| Formula | Space group | System | Theory | Remark | E_form [eV atom⁻¹] |
|---|---|---|---|---|---|
| Ge7S2SeTe4 | R3m, rhombohedral | - | SevenNet-l3i5 (machine-learned potential) | - | -0.13 |
| Ag2LiMg3 | P4/mmm, tetragonal | - | SevenNet-0 (machine-learned potential) | - | -0.19 |
| HfNbCoSi2 | I-4m2 | - | DFT-HSE06 | doubtful: it includes the strain energy of another functional's geometry | -0.02 |
| Al8IrCu3 | Pm-3m, cubic | - | DFT-r2SCAN | - | -0.35 |
| InB2NAsP | Pm | - | DFT-PBEsol | - | -0.17 |
| C10H10O4Se2 | P-1, triclinic | - | r2SCAN+D3(BJ) | - | -0.35 |
| Ni2PdTa | P4/mmm, tetragonal | - | RPA@PBEsol | doubtful: it includes the strain energy of another functional's geometry | -0.21 |
| CoRhIrV | Pmmm, orthorhombic | - | DFT-HSE06 | - | -0.24 |
| Ag2MgTeSe4 | Imma, orthorhombic | - | DFT-PBEsol | - | -0.32 |
| BaPdP2 | Cmcm | - | DFT-HSE06 | - | -0.86 |
| CuLuP2 | P4/nmm, tetragonal | - | DFT-r2SCAN | - | -0.94 |
| VNb2Se4Te2 | P3m1, trigonal | - | r2SCAN+D3(BJ) | doubtful: it includes the strain energy of another functional's geometry | -0.77 |
| Ga6Ti5ScLa3 | F222, orthorhombic | - | DFT-r2SCAN | doubtful: it includes the strain energy of another functional's geometry | -0.47 |
| Cd2Si2SbPAs2 | C2, monoclinic | - | MS2 | doubtful: it includes the strain energy of another functional's geometry | -0.05 |
| Ru3WTi2Ta2 | P4mm, tetragonal | - | DFT-PBEsol | - | -0.44 |
| In8Y3Ca | R3m, rhombohedral | - | OFR2 | doubtful: it includes the strain energy of another functional's geometry | -0.42 |
| MnGeSe4 | P2/m, monoclinic | spins ferromagnetic | r2SCAN+rVV10 | doubtful: it includes the strain energy of another functional's geometry | -0.42 |
| SnW3Ta2 | Cmmm, orthorhombic | - | PET-OMat-S (machine-learned potential) | - | 0.18 |
| HMnOF | Cmc21 | - | DFT-PBEsol | - | -1.61 |
| Cs2MgSiTeSe3 | Cm, monoclinic | - | DFT (LDA) | doubtful: it includes the strain energy of another functional's geometry | -1.04 |
| Pb2GeZnTe4 | Cmmm, orthorhombic | - | DFT-HSE06 | doubtful: it includes the strain energy of another functional's geometry | -0.21 |
| HgCd4S4Te | Cm, monoclinic | - | DFT-r2SCAN | - | -0.63 |
| In3Ni2Ag4Au3 | P3m1, trigonal | - | r2SCAN+rVV10 | doubtful: it includes the strain energy of another functional's geometry | 0.08 |
| HgMgSi2As4 | Aem2, orthorhombic | - | DFT (LDA) | doubtful: it includes the strain energy of another functional's geometry | -0.12 |